Computed values

The (Be_Si–P_Si) defect complex in 4H-silicon carbide (4H polytype, charge 0, spin 1/2, on the hexagonal site of Si and the quasi-cubic site of Si, about C1 symmetry, nucleus: Si with 4 C at 1.86 to 1.90 Å, 1.86 Å from the atom with the most spin, the highest in isotropic coupling's size of 3 such) was studied in DD-PBE0 on HSE06 geometries, where its spin density integrated over the atom's Voronoi cell equals 0.008 electrons.
Within r2SCAN on HSE06 geometries, Si on Hf's site next to a vacancy of O in HfO2 in Pca21 (charge -3, spin 1/2, on the O site with 3 Hf at a mean 2.10 Å, about C1 symmetry, nucleus: Hf with 6 O at 2.08 to 2.76 Å and 1 Si at 2.59 Å, 2.59 Å from the atom with the most spin) (remark: the electron may be partly the host's own) is found to have a spin density integrated over the atom's Voronoi cell of 0.205 electrons.